First-principles data

NbW9 in P2/m, partner: Zn(0001)
functional: r2SCAN+rVV10
work of adhesion to Zn(0001) by r2SCAN+rVV10: 3.97 J/m²
wetting ratio with Zn(0001) by r2SCAN+rVV10: 3.34